Simulation summary

Task: estimate the transition-state theory on r2SCAN+rVV10 result for MoCl5 adsorbed on a full inhibitor layer of imidazole (bound by imidazole → C3H3N2* + ½ H2; 6.1 per nm²) on clean W(110) surface (1.48 nm² cell, gas at 10 Pa) (remark: not checked against measurements; each molecule is taken to wait as the bound ion; the adsorbed precursor is ionized, so this holds only at about one per cell; with estimated vibrations).
Answer: log10(equilibrium coverage) of the molecularly adsorbed species at 400 °C, as a fraction of sites and with reactions neglected 0.0

Task: estimate the transition-state theory on HSE06-D3(BJ)//r2SCAN+rVV10 result for the reaction Ru(EtCp)2 → RuC14H17* + H* (Ru(EtCp)2 = bis(ethylcyclopentadienyl)ruthenium) at a full inhibitor layer of aniline (bound by aniline → C6H6N* + H*; 1.4 per nm²), less one molecule per cell, on dried amorphous SiO2, with strained, exposed Si and 1.4 free OH per nm² (1.45 nm² cell, gas at 10 Pa) (remark: not checked against measurements; an unconfirmed saddle; one patch of a glass that a learned potential made; the slab has a lower form; with estimated vibrations).
Answer: log10(k_rev/s⁻¹) at 250 °C -5.2 and log10 of the reaction probability per surface collision at 250 °C -4.5

Q: What does transition-state theory on HSE06-D3(BJ)//r2SCAN+rVV10 give for H2 adsorbed on a-HfO₂ (6.7 OH nm⁻²) with adsorbed Mo(CO)₅ formed from Mo(CO)₆ by release of CO (1.19 nm² cell, gas at 10 Pa) (remark: not checked against measurements; one patch of a glass that a learned potential made)?
A: The log10(equilibrium coverage) of the molecularly adsorbed species at 250 °C, as a fraction of sites and with reactions neglected is -7.7.

Task: estimate the r2SCAN+rVV10 result for the reaction HfCl4 → HfCl3* + Cl* at a full inhibitor layer of thiophene (bound by thiophene → C4H3S* + ½ H2; 4.7 per nm²) on clean Cu(111) surface (1.48 nm² cell) (remark: the inhibitors move aside, over an unknown barrier).
Answer: Bader charge on the reacting Cu atom in the transition state 0.15 e, Bader charge on the reacting Hf atom in the transition state 2.34 e and Bader charge on the reacting Cl atom in the transition state -0.59 e

Q: What does r2SCAN+rVV10 give for the reaction Ru(tmm)(CO)3 → Ru(tmm)(CO)2* + CO* (Ru(tmm)(CO)3 = tricarbonyl(trimethylenemethane)ruthenium) at a full inhibitor layer of 1,3-diisopropylimidazol-2-ylidene (bound by IiPr → C9H15N2* + ½ H2; 1.9 per nm²), less one molecule per cell, on clean Ru(0001) surface (1.57 nm² cell)?
A: The Bader charge on the reacting C atom in the transition state is 0.61 e.

Q: What does optB88-vdW//r2SCAN+rVV10 give for the reaction SiMe2(nOct)(NMe2) → SiMe2(nOct)* + NMe2* (SiMe2(nOct)(NMe2) = (dimethylamino)dimethyl(octyl)silane) on bare TiN(100) (1.78 nm² cell) (remark: r2SCAN+rVV10 missed its lab check on barriers; crowded by its periodic images)?
A: The Ea from the adsorbed state is 1.57 eV.